Q: What does PET-OMat-S (machine-learned potential) give for Be1 Cd3 S2 Te2 (Pm) (-0.75% biaxial strain in the (001) plane)?
A: The V/N is 27 A^3/atom.

Task: estimate the rev-vdW-DF2 result for Hf1 S2 Se4 Sn2 (Cm) (+2.4% uniaxial strain along [010]).
Answer: ΔE vs. the undeformed cell 4.252 meV per atom and uniaxial tensile stress (negative in compression) 2.240 GPa

Task: estimate the DFT-r2SCAN result for MgScAlTe4 (I-4).
Answer: second-order elastic constant C<sub>13</sub> 18.95 GPa, second-order elastic constant C<sub>33</sub> 33.17 GPa, second-order elastic constant C<sub>44</sub> 13.60 GPa, VRH Poisson's ratio 0.306, polycrystalline longitudinal sound velocity 3.116 km/s and aggregate shear-wave velocity V<sub>S</sub> 1.648 km/s

Q: What does PET-MAD-S 1.6 (machine-learned potential) give for Cu3 Sn1 (P6<sub>3</sub>/mmc) (+1.2% biaxial strain in the (11-20) plane)?
A: The ΔE vs. the undeformed cell is 1.960 meV per atom and the direction-averaged in-plane stress σ<sub>ip</sub> (positive for tension) is 1.819 GPa.

Q: What does DFT-r2SCAN give for Ca4Ni4Si3Ge (R3)?
A: The V/N is 19 A^3/atom.

Q: What does DFT-PBEsol give for Cr7 Si1 (Pm-3)?
A: The V/N is 11 A^3/atom.

Q: What does DFT (LDA) give for a free-standing 2D crystal of ZrSiTe (zirconium silicon telluride) (+3% uniaxial strain along a shortest lattice vector)?
A: The 2D uniaxial stress σ (positive in tension) is 4.999 N/m.

Task: estimate the MGGAC result for RbKCu2C4 (P-4m2) (at 2 GPa) (remark: doubtful).
Answer: harmonic mean of the directional hole effective masses 1.125 m_e

Q: What does vdW-DF-cx give for Ca1 Pb1 Te2 (P4/mmm) (on the lattice of CaSnTe2) (remark: doubtful: the differences between the cells may be largely numerical noise or rounding)?
A: The second-order elastic constant C<sub>44</sub> is 9.07 GPa.

Q: What does DFT-PBEsol give for La2 Lu1 O9 Y3 (P3m1) (-3.6% uniaxial strain along [0001])?
A: The ΔE vs. the undeformed cell is 6.458 meV per atom and the uniaxial tensile stress (negative in compression) is -3.834 GPa.

Q: What does DFT-HSE06 give for Au2 Ga2 Hf1 Mg2 (R-3m)?
A: The density of states within about 0.2 eV of the Fermi energy is 0.314 states/eV per atom.

Q: What does DFT-PBEsol give for Ag1 Au1 Cu8 (P2/m)?
A: The θ<sub>D</sub> from elastic constants is 318.6 K.

Task: estimate the DFT-PBEsol result for Fe2Si (P-3m1) (-1.6% uniaxial strain along [0001]).
Answer: avg. transverse strain ε<sub>T</sub> 0.369 %

Q: What does DFT-PBEsol give for Ba2PbBr3I3 (P3)?
A: The heat of formation is -1.8 eV atom⁻¹.

Q: What does r2SCAN+D3(BJ)-ATM give for Li2Ga2SiS6 (Cc)?
A: The heat of formation is -1.1 eV atom⁻¹.

Q: What does DFT-PBEsol give for Al3 Ni2 Pt1 (P4/mmm)?
A: The density of states within about 0.4 eV of the Fermi energy is 0.405 states/eV per atom.